Calculated properties

| Compound | Space group | System | Method | Nearest-neighbor Li-O distance (charge state 0) [Å] | off-center distance of the Li dopant, charge state 0 [Å] | Nearest-neighbor Li-O distance (charge state -1) [Å] | off-center distance of the Li dopant, charge state -1 [Å] | Nearest-neighbor Li-O distance (charge state -2) [Å] | off-center distance of the Li dopant, charge state -2 [Å] |
|---|---|---|---|---|---|---|---|---|---|
| rhombohedral lanthanum aluminium oxide | R-3c, rhombohedral | Li_Al | r2SCAN meta-GGA | 1.84 | 0.24 | 1.94 | 0.06 | 2.00 | 0.01 |